At the LAK level, Hf2Mn (I4/mmm) shows a density of states within about 0.2 eV of the Fermi level of 1.107 states/eV per atom and a mean Fermi velocity of 2.461 10⁵ m/s. At the GGA-PBEsol level, DyCuOSe (P4/nmm) shows a density of states within about 0.2 eV of the Fermi level of 1.932 states/eV per atom, a spin polarisation near the Fermi level of -97.96 % and a largest spin moment on one atom of 4.750 μB. At the GGA-PBEsol level, Eu₃TiPt₄ (P4/mmm) (remark: doubtful) shows a density of states within about 0.2 eV of the Fermi level of 2.910 states/eV per atom. According to LAK, VZnGa2 (I-4m2) (+2.4% uniaxial strain along [001], other dimensions held) has a density of states within about 0.2 eV of the Fermi level of 0.404 states/eV per atom and a mean Fermi velocity of 4.482 10⁵ m/s. According to HSE06 hybrid DFT, UGeSe (I4/mmm) (uniaxial strain ε = +1% along [001]) has a density of states within about 0.2 eV of the Fermi level of 0.180 states/eV per atom, a spin polarisation near the Fermi level of 7.94 % and a largest spin moment on one atom of 1.947 μB. In experiments on unstrained UGeSe (UGeTe type, I4/mmm), the ordered moment is 0.3 μB (for U). According to r2SCAN meta-GGA, Ta₂NiMo₆ (C2/m) has a density of states within about 0.2 eV of the Fermi level of 0.834 states/eV per atom. At the PBEsol+D3(BJ) level, Li7Ag2 (P-31m) shows a density of states within about 0.2 eV of the Fermi level of 0.360 states/eV per atom. According to optB88-vdW, La₂PdAs₂ (P6₃/mmc) ((0001) biaxial strain, ε = +3%) has a density of states within about 0.2 eV of the Fermi level of 0.115 states/eV per atom. According to GGA-PBEsol, Ba₃BiAs₄ (Immm) (uniaxial strain ∥ [001]: +2.25%, transverse dimensions constant) (remark: doubtful) has a density of states within about 0.2 eV of the Fermi level of 0.367 states/eV per atom. At the HLE17 level, Pb₄HgSe₂Te₃ (I4mm) shows a density of states within about 0.2 eV of the Fermi level of 0.362 states/eV per atom. At the r²SCAN+rVV10 level, PrMo2Si2C (P4/mmm) (-1.5% biaxial strain in the (001) plane) shows a density of states within about 0.2 eV of the Fermi level of 0.461 states/eV per atom, an energy relative to the unstrained cell of 10.70 meV/atom and a mean in-plane stress, positive in tension of -7.185 GPa. At the HSE06 hybrid DFT level, Y₃NiZn₂Al₃ (P-62m) shows a density of states within about 0.2 eV of the Fermi level of 0.406 states/eV per atom. According to WC, TaCu₂ (Fd-3m) ((110) biaxial strain, ε = +1.6%) has a density of states within about 0.2 eV of the Fermi level of 1.765 states/eV per atom. According to HSE06 hybrid DFT, PdCo3GeSi3 (R3) (at 10 GPa) has a density of states within about 0.2 eV of the Fermi level of 0.291 states/eV per atom. According to TPSS, AlB2-type NbB2 (P6/mmm) has a density of states within about 0.2 eV of the Fermi level of 0.341 states/eV per atom and a mean Fermi velocity of 8.163 10⁵ m/s. According to r2SCAN meta-GGA, Sc₅Pt₄Sn (P4/mmm) (uniaxial strain ε = +0.8% along [100]) has a density of states within about 0.2 eV of the Fermi level of 0.560 states/eV per atom.